Calculated properties

crystal	space group	system	method	remark	result	lab value
FeMoO4 (iron(II) molybdate)	P2/c, #13	-	r2SCAN+U	-	formation energy -1.85 eV per atom	FeMoO4 (phase not stated): formation enthalpy = -255.3 kcal/mol (298 K)
anatase (titania)	-	H_{i}-N_{O} complex	DFT-HSE06	N_O–H_i(+6) may not be converged	pairing energy for N_{O}[+5] + H_{i}[+1] ⇌ (N_{O}–H_{i})[+6] (positive = bound) -0.17 eV	-
Ca2YSbO6	R-3	(01-12) surface, ending in O over O and YSb, from the bulk band edges	DFT-HSE06	-	EA 0.93 eV	-
δ-Ni2Al3	P-3m1	-	DFT-r2SCAN	-	formation energy -0.64 eV per atom	formation enthalpy = -67.5 kcal/mol (298 K)
InGaZnO4	P2/m	vacancy of In next to interstitial H, an ordered alloy	DFT-HSE06	the host may rearrange around v_In–H_i(0)	metastable ε(0/-1) − E_v 0.75 eV; metastable E_c − ε(0/-1) 2.23 eV	-
Zr4BN3	Pm-3m, #221	dilute Cu solute	DFT-r2SCAN	it replaces B; with a chemical potential of -1.42 eV for the replaced atom	enthalpy of solution from the pure element 1.49 eV	-
VGaInF6	P312, #149	(11-20) slab, top layer F, then F, F and InGaV, from the bulk band edges	r2SCAN+U	-	ionisation energy 4.72 eV	-
beta-silicon nitride	P63/m, #176	H_{i}-C_{N} complex	DFT-HSE06	-	total spin moment for q = +2 0 μ_B; total spin moment for q = 0 0 μ_B; total spin moment for q = -2 0 μ_B	-
NdNaS2	R-3m, #166	(10-11) slab, top layer a half layer of Na, then S	DFT-r2SCAN	4f levels left out	position of filled surface states above the valence band edge 0.21 eV; direction-averaged surface stress (tensile positive) -0.1 N/m	-
Ba2P2Se6 (barium hexaselenohypodiphosphate)	P21/c, #14	V_{Ba}, growth conditions giving the lowest defect formation energy	r2SCAN+rVV10 with HSE06 band edges	-	charge-state -2 formation energy (E_F at the VB maximum) 3.44 eV	-
AgIn5Se8	P-42m	Sr on Ag's site, in the growth that favours it most	r2SCAN+rVV10 with HSE06 band edges	-	charge-state +1 formation energy (E_F at the VB maximum) 0.48 eV; charge-state 0 formation energy (E_F at the VB maximum) 1.65 eV	-
SrIn2O4 (strontium indate)	Pnma, #62	(001) slab, top layer O, then O and Sr, from the bulk band edges	DFT-HSE06	-	ionisation energy 6.66 eV	-